Compound, Case, Method, Remark, Result
2H-MoS₂ (P63/mmc) doped on the Mo site to Nb/(Nb + Mo) = 12.5% (2.3×10²¹ cm⁻³), "layered bulk crystal, periodic neutral dopants, pristine r2SCAN+rVV10 cell, no SOC", HSE06 on r2SCAN+rVV10 geometries, not checked against measurements, "depth of the Fermi level below the VBM (pristine host, same hole density, compensating jellium) 0.745 eV"
amorphous Ga-Zn oxide (Ga:Zn = 1:2), "O atom (bonded to 1 Ga and 3 Zn at 1.87 to 2.05 Å), defect-free, quenched sample 1", r2SCAN meta-GGA, such values missed their lab check; a learned potential made the glass, C_Q(¹⁷O) -3.06 MHz; electric-field-gradient (EFG) asymmetry η 0.50